Task: estimate the r2SCAN result for Ir3RuO8 (space group Immm).
Answer: shear modulus 108 GPa and Young's modulus 288 GPa